DFT results

At the LAK on r2SCAN geometries level, a Zn atom (bonded to 4 O; 2.71 Å from the defect) at an O vacancy (charge +2; the missing O was bonded to 1 Ga and 2 Zn; nearest metals Ga at 2.0 Å, Zn at 2.1 Å, Zn at 2.7 Å, Ga at 3.1 Å and Ga at 3.1 Å) in a-InGaZnO4 (cooling rate 3 K/ps) (remark: such values missed their lab check; a learned potential made the glass; the structure isn't a minimum in HSE06; includes a lasting rearrangement of the glass) shows a ⁶⁷Zn quadrupole coupling C_Q (eQV_zz/h) of 33.6 MHz.